1. Ba2RuTaO6 (P4/mmm), +2% biaxial strain in the (001) plane: HSE06 largest on-site spin moment 0.783 μ_B
2. half-Heusler titanium cobalt antimonide, -2.4% biaxial strain parallel to (111): PET-OMat-S (machine-learned potential) strain energy 15.42 meV atom⁻¹, mean in-plane normal stress in the tension-positive convention -6.297 GPa